First-principles data

## MgZnO$_2$ in space group Pmc2₁ doped to 1.3×10²¹ cm⁻³ with Mo on the Zn sublattice (6.25% of sites), ordered alloy, periodic array of neutral dopants, at the undoped r2SCAN lattice, site symmetry 1, no spin-orbit coupling
TASK on r2SCAN geometries results
remark: not checked against measurements; another form is close in energy, and other methods may prefer it
average majority-spin Mo d-level energy in the conduction band above the valence-band edge: 4.54 eV
bottom edge of the Mo d level (majority spin) in the CB relative to the VBM: 4.40 eV
top of the spin-majority Mo d-derived band in the CB, measured from the VBM: 4.67 eV
occupation of the Mo d level in the conduction band in the majority-spin channel: 0.0 %
Mo site-projected fraction of the majority-channel Mo d-like CB states: 61 %